DFT results

low-cristobalite SiO2(101) (single-silanol coverage: 4.9 nm⁻²), band of the antisymmetric deformation of CH3 bonded to N (11 modes per cell) at the reacting site after the step Mg-O-H* + Hf(NMe2)4 → Mg-O-Hf(NMe2)3* + HNMe2 (earlier: MgCp2 binds at O-H and loses Cp as CpH, then H2O replaces the grafted group's Cp with OH, releasing CpH), computational cell 1.6 nm² in area | DFT-PBEsol (remark: such values missed their lab check in r2SCAN+rVV10; the product may have lower forms) | harmonic vibrational frequency (intensity-weighted average) 1416 cm-1
HfO2(-111) (monoclinic, hydroxylated, terminal OH 2.3/nm², bridging OH 2.3/nm²), gain peak (mostly the O-H stretch of OH bonded to Hf) in the infrared difference spectrum (after less before, reacting groups only, field normal to the surface, 20 cm-1 line width) of the step O-H* + O-Hf(OH)3* → (O)2Hf(OH)2* + H2O (earlier: HfCl4 binds at O-H and loses Cl as HCl, then H2O replaces the grafted group's Cl with OH, releasing HCl (three times)), computational cell 1.3 nm² in area | r2SCAN+rVV10 (remark: such values missed their lab check in r2SCAN+rVV10; the product may have lower forms) | vibrational frequency in the harmonic approximation 3924 cm-1